Calculated properties

1. monoclinic HfO2 (P21/c), Nb on Hf's site next to Y on Hf's site, charge +1, spin 1/2, about C1 symmetry, nucleus: Hf with 7 O at 2.03 to 2.29 Å, 2.14 Å from the atom with the most spin: DD-PBE0 on HSE06 geometries (remark: the isotropic part lacks core polarization) isotropic ¹⁷⁷Hf hyperfine coupling a -17.4 MHz, axial ¹⁷⁷Hf hyperfine coupling b (A∥ = a + 2b) -0.77 MHz